DFT results

Formula; System; Functional; Remark; β angle [deg]; Volume/cation [Å^3]
ZrO2 with the monoclinic P21/c structure and dual cation substitution by Mg (3.12%) and W (3.12%); stress-free, one quasi-random Zr30MgWO64 cell; r²SCAN+rVV10; -; 99.0; 34.82
silicon-doped HfO2, monoclinic P21/c polymorph, 9.38% cation-site doping; stress-free, one quasi-random Hf29Si3O64 cell; r²SCAN+rVV10; the monoclinic phase is strongly distorted; 98.0; 33.71